Simulation summary

Q: What does r2SCAN+rVV10 give for Zr3SiO8(112) surface (I-42m)?
A: The surface energy γ is 1.8 J/m2.

Task: estimate the DFT-r2SCAN result for 1T-CrSe2(0001) surface.
Answer: surface energy γ 0.1 J/m2

Task: estimate the DFT-r2SCAN result for TlNb8Ta7C16(001) surface (P-1).
Answer: surface energy γ 1.2 J/m2

Q: What does DFT-r2SCAN give for Ta2ZnSr3O9(10-10) surface (P-3m1) (remark: may be polar)?
A: The surface energy γ is 1.8 J/m2.

Q: What does r2SCAN+rVV10 give for AlZr4N2(110) surface (Cmcm)?
A: The surface energy γ is 2.2 J/m2.

Task: estimate the DFT-r2SCAN result for the (10-1) surface of Na3Sr2SbO6 (C2/m).
Answer: surface energy γ 0.7 J/m2

Q: What does DFT-r2SCAN give for the (013) surface of LaPd6Cu6 (Immm)?
A: The surface energy γ is 1.6 J/m2.

Task: estimate the r2SCAN+rVV10 result for Pt5Mg3(111) surface (Cmmm).
Answer: surface energy γ 2.0 J/m2

Task: estimate the r2SCAN+rVV10 result for P4Se4(11-1) surface (P21/c).
Answer: surface energy γ 0.2 J/m2

Task: estimate the DFT-r2SCAN result for AlGaMgO4(001) surface (Imma).
Answer: surface energy γ 1.7 J/m2

Task: estimate the DFT-r2SCAN result for Nb3Sc2Si3(010) surface (Amm2).
Answer: surface energy γ 2.0 J/m2

Task: estimate the DFT-r2SCAN result for Zn2AsN3(010) surface (Cmc21).
Answer: surface energy γ 1.4 J/m2

Q: What does DFT-r2SCAN give for the (01-12) surface of Si5O(PO4)6 (R-3)?
A: The surface energy γ is 1.4 J/m2.

Q: What does r2SCAN+rVV10 give for the (101) surface of orthorhombic Sb2Se3 (Pnma)?
A: The surface energy γ is 0.3 J/m2.

Task: estimate the DFT-r2SCAN result for SnCa3Si2O9(10-2) surface (P21/c).
Answer: surface energy γ 1.0 J/m2

Task: estimate the DFT-r2SCAN result for the (010) surface of Ag2HgGeTeSe3 (P1) (remark: perhaps lowered by a distortion).
Answer: surface energy γ 0.2 J/m2